{"compound": "Lu2WO6", "space_group": "P2/c", "system": "(102) surface", "method": "r²SCAN", "surface energy [J/m2]": 1.22}
{"compound": "InRhS3", "space_group": "I41/amd", "system": "(112) surface", "method": "r²SCAN", "surface energy [J/m2]": 0.61}